First-principles data

Calculations on monoclinic FeSc₃O₆ [Cm] with r²SCAN yield a ρ of 3.88 g/cm^3, a decomposition energy (negative if stable) of 91 meV/atom and a cohesive energy (E_coh) of 6.60 eV/atom.
With r²SCAN+rVV10, we obtain for MnVO3 [Cc] a ρ of 5.11 g/cm^3, a decomposition energy (negative if stable) of 36 meV/atom and a cohesive energy (E_coh) of 5.80 eV/atom.
With r²SCAN, we obtain for Y2Fe14Co3 [R-3m] a ρ of 7.30 g/cm^3, a decomposition energy (negative if stable) of 27 meV/atom, a cohesive energy (E_coh) of 4.68 eV/atom and an electronic density of states at the Fermi level N(EF) of 0.47 per eV per atom.
Calculations on triclinic AgRe₃Se₅ [P1̄] with r²SCAN+rVV10 yield a ρ of 9.17 g/cm^3, a decomposition energy (negative if stable) of 54 meV/atom and a cohesive energy (E_coh) of 4.85 eV/atom.
Calculations on CsCuF6 [Pnnm] with r²SCAN yield a ρ of 3.80 g/cm^3 and a cohesive energy (E_coh) of 2.89 eV/atom.
With r²SCAN, we obtain for tetragonal BaCd₂Ge₂ [I4/mmm] a ρ of 6.71 g/cm^3, a decomposition energy (negative if stable) of -11 meV/atom, a cohesive energy (E_coh) of 2.81 eV/atom and an electronic density of states at the Fermi level N(EF) of 0.17 per eV per atom.
With GGA-PBE, we obtain for triclinic Co₂Hf₂Ta₂O₁₁ [P1̄] a ρ of 7.41 g/cm^3, a decomposition energy (negative if stable) of 92 meV/atom and a cohesive energy (E_coh) of 6.83 eV/atom.
With GGA-PBE, we obtain for double perovskite strontium magnesium molybdate [I4/m] a ρ of 5.15 g/cm^3, a decomposition energy (negative if stable) of -10 meV/atom and a cohesive energy (E_coh) of 5.62 eV/atom.
Calculations on orthorhombic Rb₂AgVSe₄ [Fddd] with GGA-PBE yield a ρ of 4.10 g/cm^3 and a cohesive energy (E_coh) of 3.35 eV/atom.
With GGA-PBE, we obtain for hexagonal La₃Mg₄Ag₂ [P6̄] a ρ of 4.90 g/cm^3, a cohesive energy (E_coh) of 2.83 eV/atom and an electronic density of states at the Fermi level N(EF) of 1.22 per eV per atom.
With r²SCAN+rVV10, we obtain for hexagonal U₃VSb₅ [P6₃/mcm] a ρ of 10.11 g/cm^3, a decomposition energy (negative if stable) of -56 meV/atom, a cohesive energy (E_coh) of 4.68 eV/atom and an electronic density of states at the Fermi level N(EF) of 0.59 per eV per atom.
With r²SCAN, we obtain for HgZn2WN4 [Pmn21] a ρ of 8.89 g/cm^3, a decomposition energy (negative if stable) of 215 meV/atom and a cohesive energy (E_coh) of 3.94 eV/atom.